Task: estimate the SevenNet-l3i5 (machine-learned potential) result for Pr2TiCoO6 [#225].
Answer: atomic volume 12.1 A^3/atom

Task: estimate the DFT (PBEsol) result for a 2D sheet of Mo2S3Se.
Answer: theoretical smallest valence-to-conduction band gap at the same k-point 1.766 eV